diffusion of the Si self-interstitial along the coincidence interface of tetragonal MoSi2(110) with Ti(0001), near-coincidence match 4:9, rotated through 0.1°, Ti layer strained in plane by 2.8% and 2.5% by DFT-r2SCAN (remark: this method missed its lab check; an idealized interface; metastable, as the host can rebuild around the defect; the defect probably lies lower away from the interface) -> migration barrier in the easiest direction minus the bulk's, plus the segregation energy -3.75 eV